{"compound": "HCl on the bare (10-10) surface of wurtzite ZnO", "system": "coverage 0.75 per nm², reacted: split into Cl (on Zn) and H (on O), 1 Cl-H bond opened", "method": "RPBE-D3//r²SCAN+rVV10", "remark": "not checked against measurements", "reactive adsorption energy E_ads vs. gas-phase adsorbate (more negative = stronger binding) [eV]": -2.07}
{"compound": "SF6 on clean Ta-terminated θ-TaN(0001)", "system": "coverage 1.12 per nm², reacted: split into SF (on Ta) and 5 × F (on Ta), 5 S-F bonds opened", "method": "rev-vdW-DF2", "remark": "the same calculation in r2SCAN+rVV10 missed its lab check; the surface is metastable, as it has a lower form; other products may be lower", "reactive adsorption energy E_ads vs. gas-phase adsorbate (more negative = stronger binding) [eV]": -16.74}
{"compound": "SnCl4/α-Al2O3(0001) (clean surface)", "system": "coverage 0.73 per nm², reacted: split into SnCl3 (on Al and O) and Cl (on Al), 1 Sn-Cl bond opened", "method": "ωB97M-V//r²SCAN+rVV10", "remark": "not checked against measurements; other products may be lower", "reactive adsorption energy E_ads vs. gas-phase adsorbate (more negative = stronger binding) [eV]": -4.00}
{"compound": "HCl on aminated monoclinic HfO2(001) bearing 3.8 nm⁻² bridging NH2 and 3.8 nm⁻² bridging OH", "system": "coverage 0.95 per nm², reacted: split into Cl (on Hf) and H (on O), 1 Cl-H bond opened", "method": "r²SCAN+rVV10", "remark": "not checked against measurements; the surface is metastable, as it has a lower form; other products may be lower", "reactive adsorption energy E_ads vs. gas-phase adsorbate (more negative = stronger binding) [eV]": -1.46}
{"compound": "atomic O adsorbed on GaN(0001), with H on three in four of the top Ga atoms", "system": "coverage 0.95 per nm², reacted: OH (with H from the surface, on Ga)", "method": "rev-vdW-DF2//r²SCAN+rVV10", "remark": "not checked against measurements; the slab has an unscreened polarization field; other products may be lower", "reactive adsorption energy E_ads vs. gas-phase adsorbate (more negative = stronger binding) [eV]": -5.90}
{"compound": "InMe3 adsorbed on bare β-Si3N4(0001)", "system": "coverage 0.67 per nm², reacted: split into In (on N) and 3 × CH3 (on Si), 3 In-C bonds opened", "method": "rev-vdW-DF2//r²SCAN+rVV10", "remark": "not checked against measurements; the surface is metastable, as it has a lower form; other products may be lower", "reactive adsorption energy E_ads vs. gas-phase adsorbate (more negative = stronger binding) [eV]": -6.59}
{"compound": "Br2 adsorbed on Ru(0001), with a quarter layer of O in hcp hollows (2×2)", "system": "coverage 0.99 per nm², reacted: split into 2 × Br (on Ru), 1 Br-Br bond opened", "method": "RPBE", "remark": "not checked against measurements", "reactive adsorption energy E_ads vs. gas-phase adsorbate (more negative = stronger binding) [eV]": -2.82}
{"compound": "HI adsorbed on the clean, buckled-dimer Ge(100)-p(2×2) surface", "system": "coverage 0.78 per nm², reacted: split into I (on Ge) and H (on Ge), 1 I-H bond opened", "method": "RPBE-D3//r²SCAN+rVV10", "remark": "the same calculation in r2SCAN+rVV10 missed its lab check", "reactive adsorption energy E_ads vs. gas-phase adsorbate (more negative = stronger binding) [eV]": -1.88}
{"compound": "AlMe3 adsorbed on bare Si(111), with adatoms and rest atoms (2×2)", "system": "coverage 0.65 per nm², reacted: split into AlC2H6 (on Si) and CH3 (on Si), 1 Al-C bond opened", "method": "ωB97M-V//r²SCAN+rVV10", "remark": "the same calculation in r2SCAN+rVV10 missed its lab check; counts from the monomer, though the vapour can be largely dimers; other products may be lower", "reactive adsorption energy E_ads vs. gas-phase adsorbate (more negative = stronger binding) [eV]": -2.41}
{"compound": "O3 adsorbate on the clean (110) surface of tungsten", "system": "coverage 0.88 per nm², reacted: split into 3 × O (on W), 2 O-O bonds opened", "method": "vdW-DF2", "remark": "the same calculation in r2SCAN+rVV10 missed its lab check", "reactive adsorption energy E_ads vs. gas-phase adsorbate (more negative = stronger binding) [eV]": -14.01}
{"compound": "iPrOH adsorbed on bare Ti(0001)", "system": "coverage 0.84 per nm², reacted: split into C3H7O (on Ti) and H (on Ti), 1 O-H bond opened", "method": "vdW-DF2", "remark": "the same calculation in r2SCAN+rVV10 missed its lab check; other products may be lower", "reactive adsorption energy E_ads vs. gas-phase adsorbate (more negative = stronger binding) [eV]": -3.59}
{"compound": "adsorbed SiH3Cl on clean NiAl(110)", "system": "coverage 1.08 per nm², reacted: split into SiH3 (on Ni) and Cl (on Al and Ni), 1 Si-Cl bond opened", "method": "r²SCAN+rVV10", "remark": "this method missed its lab check; other products may be lower", "reactive adsorption energy E_ads vs. gas-phase adsorbate (more negative = stronger binding) [eV]": -1.44}
{"compound": "SiHCl3 on the bare surface of amorphous InGaZnO4", "system": "coverage 0.86 per nm², reacted: split into SiHCl2 (on O and Zn) and Cl (on Ga), 1 Si-Cl bond opened", "method": "HSE06-D3//r²SCAN+rVV10", "remark": "not checked against measurements; one small patch, and a learned potential made the glass; other products may be lower", "reactive adsorption energy E_ads vs. gas-phase adsorbate (more negative = stronger binding) [eV]": -3.24}
{"compound": "atomic O adsorbed on α-quartz SiO2(0001) with 9.7 geminal silanols per nm²", "system": "coverage 0.70 per nm², reacted: O2H (with OH from the surface, on Si)", "method": "rev-vdW-DF2//r²SCAN+rVV10", "remark": "the same calculation in r2SCAN+rVV10 missed its lab check; other products may be lower", "reactive adsorption energy E_ads vs. gas-phase adsorbate (more negative = stronger binding) [eV]": -1.92}
{"compound": "GeH2 adsorbed on bare Cu(111)", "system": "coverage 1.14 per nm², reacted: split into Ge (on Cu) and 2 × H (on Cu), 2 Ge-H bonds opened", "method": "vdW-DF2", "remark": "the same calculation in r2SCAN+rVV10 missed its lab check; other products may be lower", "reactive adsorption energy E_ads vs. gas-phase adsorbate (more negative = stronger binding) [eV]": -1.73}
{"compound": "Ti(NMe2)4 adsorbed on hydroxylated anatase TiO2(001), with 4.7 terminal OH per nm²", "system": "coverage 0.78 per nm², reacted: TiC8H25N4 (with H from the surface, on O)", "method": "RPBE-D3//r²SCAN+rVV10", "remark": "not checked against measurements; the real surface's reconstruction is left out; other products may be lower", "reactive adsorption energy E_ads vs. gas-phase adsorbate (more negative = stronger binding) [eV]": -2.12}
{"compound": "CF2 on TiN(111) with surface NH groups at full coverage in the next nitrogen lattice positions", "system": "coverage 1.08 per nm², reacted: CHF2 (with H from the surface, on N)", "method": "rev-vdW-DF2", "remark": "not checked against measurements; an idealized termination; other products may be lower", "reactive adsorption energy E_ads vs. gas-phase adsorbate (more negative = stronger binding) [eV]": -3.17}
{"compound": "TaCl5 adsorbed on the clean NiSi(010) surface, indexed in the Pnma setting with b shortest", "system": "coverage 0.89 per nm², reacted: split into TaCl3 (on Ni and Si) and 2 × Cl (on Si), 2 Ta-Cl bonds opened", "method": "r²SCAN+rVV10", "remark": "not checked against measurements; the thin slab distorts; the surface is metastable, as it has a lower form; other products may be lower", "reactive adsorption energy E_ads vs. gas-phase adsorbate (more negative = stronger binding) [eV]": -3.23}
{"compound": "methyl alcohol adsorbed on a bare (10-10)-oriented AlN substrate", "system": "coverage 1.08 per nm², reacted: split into CH3O (on Al) and H (on N), 1 O-H bond opened", "method": "RPBE-D3//r²SCAN+rVV10", "remark": "not checked against measurements; other products may be lower", "reactive adsorption energy E_ads vs. gas-phase adsorbate (more negative = stronger binding) [eV]": -2.81}
{"compound": "ClF3 adsorbate on a bare m-ZrO2(-111) slab", "system": "coverage 0.75 per nm², reacted: split into FCl (on O and Zr) and 2 × F (on Zr), 2 Cl-F bonds opened", "method": "HSE06-D3//r²SCAN+rVV10", "remark": "not checked against measurements; other products may be lower", "reactive adsorption energy E_ads vs. gas-phase adsorbate (more negative = stronger binding) [eV]": -4.09}
{"compound": "SiHCl3 adsorbed on bare Ir(111)", "system": "coverage 0.98 per nm², reacted: split into SiCl2 (on Ir), H (on Ir) and Cl (on Ir), 1 Si-H and 1 Si-Cl bonds opened", "method": "vdW-DF2", "remark": "the same calculation in r2SCAN+rVV10 missed its lab check; other products may be lower", "reactive adsorption energy E_ads vs. gas-phase adsorbate (more negative = stronger binding) [eV]": -1.29}
{"compound": "trimethylgallium (TMGa) on clean Pt(111)", "system": "coverage 0.94 per nm², reacted: split into GaCH3 (on Pt) and 2 × CH3 (on Pt), 2 Ga-C bonds opened", "method": "r²SCAN+rVV10", "remark": "this method missed its lab check", "reactive adsorption energy E_ads vs. gas-phase adsorbate (more negative = stronger binding) [eV]": -3.84}
{"compound": "CF adsorbed on the hydrogen-terminated Si0.5Ge0.5(100) surface with a (2×1) dimer reconstruction and a single H on each dimer atom", "system": "coverage 0.82 per nm², reacted: CHF (with H from the surface, on Ge and Si)", "method": "RPBE-D3//r²SCAN+rVV10", "remark": "not checked against measurements; one random arrangement of the alloy", "reactive adsorption energy E_ads vs. gas-phase adsorbate (more negative = stronger binding) [eV]": -3.69}
{"compound": "MoO2Cl2 adsorbate on the clean (111) surface of nickel", "system": "coverage 1.20 per nm², reacted: split into MoO2Cl (on Ni) and Cl (on Ni), 1 Mo-Cl bond opened", "method": "r²SCAN+rVV10", "remark": "this method missed its lab check; other products may be lower", "reactive adsorption energy E_ads vs. gas-phase adsorbate (more negative = stronger binding) [eV]": -3.05}